Computed values

When Ca substituting for Sr (16-fold site) in Sr3Ag11 [C2/m] (1 in 6) is calculated with HSE06, the electronic density of states near the Fermi level (within about 0.4 eV) is 0.300 states/eV per atom.

When PtCo$_{2}$ [I4$_{1}$/amd] is calculated with PET-OMat-S (machine-learned potential), the mean atomic volume is 13 Å³/atom.